Simulation summary

| Compound | Space group | Case | Method | Maximum eigenvalue of the atom's 3×3 on-site Hessian block (all other atoms frozen) [eV/Å²] | Self-force constant along the middle principal axis with the rest of the lattice frozen [eV/Å²] | Smallest eigenvalue of the on-site force-constant matrix with all other atoms held fixed [eV/Å²] |
|---|---|---|---|---|---|---|
| α-quartz SiO2 | P3221 | F on O's site next to Mg on Si's site, charge -1, C1 symmetry, atom: the defect's F, with 1 Si and 1 Mg as neighbours | r2SCAN | 31.7 | 5.53 | 3.59 |